DFT results

Within PBE, TlCuAuLi (No. 216) is found to have a N(E) within ~0.2 eV of EF of 0.270 states/eV per atom and a mean magnitude of the group velocity on the Fermi surface of 11.82 10⁵ m/s.
ordered Zn0.5Cd0.5WO3 (No. 146) (under an applied pressure of 10 GPa) was studied in LDA, where its N(E) within ~0.2 eV of EF equals 0.431 states/eV per atom.
siderite (FeCO3) (R-3c) (-0.8% biaxial strain in the (0001) plane) was studied in PBEsol, where its N(E) within ~0.2 eV of EF equals 0.919 states/eV per atom, its spin polarization near the Fermi level equals -100 %, its largest on-site spin moment equals 3.384 Bohr magnetons, its energy difference ΔE with respect to the unstrained lattice equals 0.975 meV atom⁻¹ and its ⟨σ∥⟩ (tension positive) equals -1.999 GPa. In experiments on unstrained FeCO3 (calcite type, R-3c), the ordered moment is 5 μB (for Fe, neutron diffraction).
Within PBE, ordered MnSe0.5Te0.5 (No. 187) (remark: doubtful) is found to have a N(E) within ~0.2 eV of EF of 0.082 states/eV per atom.